Simulation summary

* tetragonal SnBaN2 (space group I-42d): DFT-HSE06 calculated bandgap energy 2.51 eV
* anti-K2NiF4-type Bi2Ca4O: DFT-HSE06 calculated bandgap energy 1.46 eV
* monoclinic Fe3O4 (space group C2/m): r2SCAN+U calculated bandgap energy 1.31 eV
* tetragonal Ca (space group I4/mmm): DFT-r2SCAN calculated bandgap energy 0.00 eV; vs experiment: Ca (fcc, Fm-3m): band gap 0 eV (a metal, no gap)
* tetragonal Ba4Sb2O (space group I4mm): DFT-HSE06 calculated bandgap energy 1.20 eV
* cubic MgSiF6 (space group Fm-3m): DFT-r2SCAN calculated bandgap energy 8.56 eV
* BaSc2F8 (space group Fm-3m): DFT-r2SCAN calculated bandgap energy 7.61 eV
* rhombohedral CdPoO3 (space group R-3): DFT-HSE06 calculated bandgap energy 2.56 eV